## HfIrAs (Pnma)
r2SCAN, with independent particles results
film extinction coefficient at 193 nm: 1.93
film refractive index at 193 nm: 2.45
thickness needed to block 193 nm light to OD 3: 53 nm

## Th11Fe12C18 (I-43m)
r2SCAN results
ρ_calc: 9.81 g/cc
decomposition energy (negative if stable): 40 meV atom⁻¹
energy of cohesion: 6.55 eV/atom
density of states at the Fermi level: 0.39 per eV per atom

## arsenic(III) telluride (Pnn2)
HSE06 results
computed lowest direct bandgap: 1.18 eV
observed: As2Te3 (C2/m): band gap 1.0 eV (298 K)

## hexagonal lanthanum(III) oxide, carriers: electrons
a thermal average over PBEsol's bands (fitted to HSE06's) results
electron conductivity effective mass (HSE06): 1.250 m_e

## Th5Sn3O (P6_3/mcm)
r2SCAN results
ρ_calc: 10.54 g/cc
decomposition energy (negative if stable): 73 meV atom⁻¹
energy of cohesion: 5.83 eV/atom
density of states at the Fermi level: 0.63 per eV per atom

## lithium indium ditelluride (R-3m)
r2SCAN+rVV10 results
volume per atom: 26.9 Å³/atom

## BaPdO3(20-21) surface (P6_3/mmc)
r2SCAN+rVV10 results
remark: perhaps lowered by a distortion
specific surface energy: 1.13 J/m²

## LaAlN2 (P2_1/c)
HSEsol results
volume per atom: 14.3 Å³/atom

## MgGeTeO6 (P312), temperature: 300
Boltzmann equation in PET-MAD, on a structure that the potential relaxed and DFT didn't results
direction-averaged lattice thermal conductivity at room temperature from the phonon BTE with a machine-learning interatomic potential: 12.29 W/(m·K)
lattice thermal conductivity along the most conductive direction at room temperature from the Boltzmann transport equation with a machine-learned potential: 15.02 W/(m·K)
smallest principal value of the MLIP-based BTE lattice thermal conductivity tensor at room temperature: 6.82 W/(m·K)
anisotropy factor κ_lat(max)/κ_lat(min) at room temperature from the BTE with MLIP force constants: 2.20
directionally averaged lattice thermal conductivity κ_L of the isotopically pure crystal at room temperature from the phonon BTE with an ML potential: 12.62 W/(m·K)
mean ratio of phonon linewidth to phonon frequency at room temperature from the Boltzmann equation with MLIP force constants: 1.23 %

## Rb2KAg3P2 (R-3m)
r2SCAN+rVV10 results
formation energy per atom: -0.36 eV/atom

## V3N (Cmc2_1)
r2SCAN results
ρ_calc: 6.13 g/cc
decomposition energy (negative if stable): 86 meV atom⁻¹
energy of cohesion: 5.44 eV/atom
density of states at the Fermi level: 0.64 per eV per atom
observed: V3N (phase not stated): density 5.987 g/cm³ (X-ray density)

## Sr3Ga2P4 (C2/c)
HSE06 results
lattice thermal conductivity κ_a at room temperature (Boltzmann transport, HSE06 hybrid functional): 2.26 W/(m·K)
bb component of the lattice thermal conductivity tensor at room temperature (BTE with HSE06 force constants): 2.31 W/(m·K)
phonon thermal conductivity along c at room temperature from Boltzmann transport calculations with the HSE06 hybrid functional: 2.08 W/(m·K)
Λ at κ_cum/κ_L = 0.5 (HSE06 phonon BTE, 300 K): 46.5 nm
isotopically pure mean κ_L at room temperature (HSE06, BTE): 2.22 W/(m·K)
τ_4ph⁻¹/τ_tot⁻¹ for heat-carrying phonons at room temperature (HSE06, Boltzmann equation): 8.8 %